First-principles data

According to LDA, an AgF4Y(11-20) slab (space group No. 166) (7.9-Å-thick slab) has an IP of 6.3 eV.

At the PBE+D3(BJ) level, the (010) surface of Ga3Sb2P (space group Imm2) (6.2 Å film) shows an IP of 4.7 eV.

According to PBEsol, an AuCoGe2Ti2(100) slab (space group No. 31) (3.8-Å-thick slab) has an IP of 4.6 eV.

According to r2SCAN, an isolated sheet of Hf3S5Se has an IP of 6.5 eV.

According to PBE, a hexagonal delafossite CuO2Sc(11-20) slab (4.9-Å-thick slab) has an IP of 4.2 eV.

According to PBEsol, the (100) surface of O'3-NaNiO2 (space group C2/m) (5.0 Å film) has an IP of 6.4 eV.

At the PBE+D3 level, a film, in (110) orientation, of indium monophosphide (with a thickness of about 8 Å) shows an IP of 5.2 eV.

At the LDA level, an AlGaNP(11-20) slab (space group No. 156) (5.3-Å-thick slab) shows an IP of 5.6 eV.